{"compound": "monoclinic CdGeO3", "space_group": "C2/c, no. 15", "method": "derived from AMSET without the carriers' screening of phonons (r2SCAN's bands fitted to HSE06's, with spin-orbit coupling), and from the phonons' Boltzmann equation (r2SCAN)", "peak figure of merit with electrons at 900 K for the lattice scaled from 300 K": 0.1503}
{"compound": "ScGaO3", "space_group": "Pnma", "method": "derived from AMSET without the carriers' screening of phonons (r2SCAN's bands fitted to HSE06's, with spin-orbit coupling), and from the phonons' Boltzmann equation (r2SCAN)", "peak figure of merit with electrons at 900 K for the lattice scaled from 300 K": 0.0666}
{"compound": "zircon-type LuVO4", "space_group": "I41/amd", "method": "derived from AMSET without the carriers' screening of phonons (r2SCAN's bands fitted to HSE06's, with spin-orbit coupling), and from the phonons' Boltzmann equation (r2SCAN)", "peak figure of merit with electrons at 900 K for the lattice scaled from 300 K": 0.0876}
{"compound": "tetragonal Ba3Hf2O7", "space_group": "I4/mmm, no. 139", "method": "derived from AMSET without the carriers' screening of phonons (r2SCAN's bands fitted to HSE06's, with spin-orbit coupling), and from the phonons' Boltzmann equation (r2SCAN)", "peak figure of merit with electrons at 900 K for the lattice scaled from 300 K": 0.296}
{"compound": "trigonal ordered Mg0.2Zn0.8Se", "space_group": "P3m1, no. 156", "method": "derived from AMSET without the carriers' screening of phonons (r2SCAN's bands fitted to HSE06's, with spin-orbit coupling), and from the phonons' Boltzmann equation (r2SCAN)", "peak figure of merit with electrons at 900 K for the lattice scaled from 300 K": 0.098}
{"compound": "CaPo", "space_group": "Fm-3m", "method": "derived from AMSET without the carriers' screening of phonons (r2SCAN's bands fitted to HSE06's, with spin-orbit coupling), and from the phonons' Boltzmann equation (r2SCAN)", "peak figure of merit with electrons at 900 K for the lattice scaled from 300 K": 0.509}
{"compound": "orthorhombic ZnAl2GeN4", "space_group": "Pmn21, no. 31", "system": "temperature: 900, bands: hse06, carriers: electrons, doping: 19", "method": "derived from AMSET without the carriers' screening of phonons (r2SCAN's bands fitted to HSE06's, with spin-orbit coupling), and from the phonons' Boltzmann equation (r2SCAN)", "peak figure of merit with electrons at 900 K for the lattice scaled from 300 K": 0.0168}
{"compound": "orthorhombic Ac3InS6", "space_group": "Cmc21, no. 36", "method": "derived from AMSET without the carriers' screening of phonons (r2SCAN's bands fitted to HSE06's, with spin-orbit coupling), and from the phonons' Boltzmann equation (r2SCAN+rVV10)", "peak figure of merit with electrons at 900 K for the lattice scaled from 300 K": 0.19}